DFT results

Q: What does DFT-r2SCAN give for alpha-eucryptite (LiAlSiO4)?
A: The powder d is 0.02 pm/V, the largest d with pump and harmonic polarised alike is 0.02 pm/V and the Miller ratio is 0.005 pm/V.

Q: What does DFT-r2SCAN give for MgZrIrIn [F-43m, cubic]?
A: The powder d is 25.1 pm/V, the largest d with pump and harmonic polarised alike is 34.3 pm/V, the refractive index is 4.311 and the Miller ratio is 0.005 pm/V.

Task: estimate the DFT-r2SCAN result for ZnMo2O7 [P21, monoclinic].
Answer: powder d 1.40 pm/V, largest d with pump and harmonic polarised alike 2.72 pm/V and Miller ratio 0.083 pm/V

Q: What does DFT-r2SCAN give for ZnInGaSe2S2 [P1, triclinic]?
A: The powder d is 21.6 pm/V, the largest d with pump and harmonic polarised alike is 30.5 pm/V and the Miller ratio is 0.169 pm/V.

Task: estimate the DFT-r2SCAN result for Zn2In2O5 [R3m, rhombohedral].
Answer: powder d 1.25 pm/V, largest d with pump and harmonic polarised alike 1.56 pm/V and Miller ratio 0.031 pm/V

Q: What does DFT-r2SCAN give for Sr2MgSnO5 [Cmc21, orthorhombic]?
A: The powder d is 1.45 pm/V, the largest d with pump and harmonic polarised alike is 2.48 pm/V and the Miller ratio is 0.080 pm/V.

Task: estimate the DFT-r2SCAN result for Mg3TeO6 [R3, rhombohedral].
Answer: powder d 1.22 pm/V, largest d with pump and harmonic polarised alike 1.52 pm/V and Miller ratio 0.110 pm/V

Task: estimate the DFT-r2SCAN result for Mg2Ti3O8 [P63mc, hexagonal].
Answer: powder d 2.07 pm/V, largest d with pump and harmonic polarised alike 2.40 pm/V and Miller ratio 0.045 pm/V

Task: estimate the DFT-r2SCAN result for Tl2HgSnSe4 [I-42m].
Answer: powder d 17.4 pm/V, largest d with pump and harmonic polarised alike 23.7 pm/V and Miller ratio 0.031 pm/V

Q: What does DFT-r2SCAN give for SrNbO2N [Ima2, orthorhombic]?
A: The powder d is 26.1 pm/V, the largest d with pump and harmonic polarised alike is 40.4 pm/V and the Miller ratio is 0.220 pm/V.

Task: estimate the DFT-r2SCAN result for In2Te2S [Imm2].
Answer: powder d 56.5 pm/V, largest d with pump and harmonic polarised alike 89.9 pm/V and Miller ratio 0.181 pm/V

Task: estimate the DFT-r2SCAN result for LiNbO3-type ZnGeO3 [R3c, rhombohedral].
Answer: powder d 0.78 pm/V, largest d with pump and harmonic polarised alike 1.10 pm/V and Miller ratio 0.022 pm/V

Q: What does DFT-r2SCAN give for BaSrTi2N4 [P4mm, tetragonal]?
A: The powder d is 14.0 pm/V, the largest d with pump and harmonic polarised alike is 25.6 pm/V and the Miller ratio is 0.052 pm/V.

Task: estimate the DFT-r2SCAN result for ordered Mg0.2Cd0.8Te [I-4m2, tetragonal].
Answer: powder d 41.3 pm/V, largest d with pump and harmonic polarised alike 56.4 pm/V and Miller ratio 0.207 pm/V

Q: What does DFT-r2SCAN give for ZnTe [P63mc, hexagonal]?
A: The powder d is 31.5 pm/V, the largest d with pump and harmonic polarised alike is 60.2 pm/V and the Miller ratio is 0.101 pm/V.

Task: estimate the DFT-r2SCAN result for Cd3BeTe4 [I-42m].
Answer: powder d 38.5 pm/V, largest d with pump and harmonic polarised alike 52.6 pm/V and Miller ratio 0.144 pm/V